First-principles data

Compound & Symmetry & System & Method & Result \\
\hline
Sb1.875Y0.125S3 & Pnma & random alloy & HSE06 & gap from the valence-band maximum to the conduction-band edge at zone-boundary k = (0, 0, 0.5) 1.92 eV; band gap from the valence band maximum to the conduction band edge near k = (0.04, 0.28, 0.01) 2.12 eV \\
Hf$_{0.233}$Ti$_{0.767}$S$_{3}$ & P2$_{1}$/m, No. 11 & randomly substituted solid solution & HSE06 & band gap from the valence band maximum to the conduction band edge near k = (0.2, 0, −0.05) 1.49 eV; gap from the valence-band maximum to the conduction-band edge at zone-boundary k = (0.5, 0, −0.5) 1.58 eV; gap from the valence-band maximum to the conduction-band edge at zone-boundary k = (0.5, 0, 0) 1.67 eV \\